formula, space group, functional, result
Sr(VO)2(PO4)2·4H2O, Cc, r2SCAN+U, 2p-projected electron count per O site in the occupied bands 5.0; barycentre of the filled part of the O 2p band referenced to the valence band edge Ev -4.51 eV
orthorhombic Eu2Re2O7, Ima2, r2SCAN meta-GGA, 2p-projected electron count per O site in the occupied bands 4.9; EF-referenced center of mass of the occupied O 2p partial DOS -5.10 eV